Simulation summary

An In atom (neighbours O at 2.05, 2.09, 2.16 and 2.21 Å; nearest metal Ga at 3.13 Å; 2.09 Å from the defect) at an O vacancy (charge +1; the missing O was bonded to 1 In, 1 Ga and 1 Zn; nearest metals Ga at 1.9 Å, In at 2.1 Å, Zn at 2.7 Å, Zn at 2.8 Å and Zn at 3.4 Å) in low-density amorphous structure of InGaZnO4 at 5.53 grams per cubic centimetre was studied in HSE06 on r2SCAN geometries (remark: not checked against measurements; a learned potential made the glass; it may ionize in a larger cell; this method's Ga and In couplings were 30 to 70% too small in two measured radicals; the isotropic part lacks core polarization; this form is never the stable one in HSE06), where its isotropic hyperfine parameter a for In-115 equals 1033 MHz, its ¹¹⁵In hyperfine coupling tensor principal component (smallest in magnitude) equals 996 MHz, its middle eigenvalue of the In-115 hyperfine matrix (ordered by magnitude) equals 1000 MHz and its principal hyperfine parameter Aii of ¹¹⁵In (largest in magnitude) equals 1103 MHz.